Q: What does DFT-r2SCAN give for Sc5TiGa6 [C2/m]?
A: The net spin moment is 0.00 Bohr magnetons per atom.

Q: What does DFT-r2SCAN give for Ti2V3Al3 [Pmmm, No. 47]?
A: The net spin moment is 0.00 Bohr magnetons per atom.

Q: What does DFT-r2SCAN give for MnCu4Zn [P4/mmm, No. 123]?
A: The net spin moment is 0.00 Bohr magnetons per atom.

Q: What does DFT-r2SCAN give for Mg2Ir2Zn [P4/mbm]?
A: The net spin moment is 0.11 Bohr magnetons per atom.

Task: estimate the r2SCAN+rVV10 result for TiTa2Se2S4 [P3m1, No. 156].
Answer: net spin moment 0.16 Bohr magnetons per atom

Q: What does DFT-r2SCAN give for SrSc2Mg9 [R-3m]?
A: The net spin moment is 0.06 Bohr magnetons per atom.

Task: estimate the DFT-r2SCAN result for Na3GaCr2S6 [C2/m].
Answer: net spin moment 0.00 Bohr magnetons per atom

Q: What does r2SCAN+U give for SrCuMg(PO4)2 [P-1, No. 2]?
A: The net spin moment is 0.00 Bohr magnetons per atom.

Q: What does r2SCAN+U give for PbMn(SO4)2 [P43212, No. 96]?
A: The net spin moment is 0.00 Bohr magnetons per atom.

Task: estimate the DFT-r2SCAN result for MnNi5Pt6 [Cmmm, No. 65].
Answer: net spin moment 0.89 Bohr magnetons per atom

Q: What does r2SCAN+rVV10 give for AgMnTe2 [P1]?
A: The net spin moment is 0.00 Bohr magnetons per atom.

Q: What does DFT-r2SCAN give for AcAlPuO6 [P312, No. 149]?
A: The net spin moment is 0.22 Bohr magnetons per atom.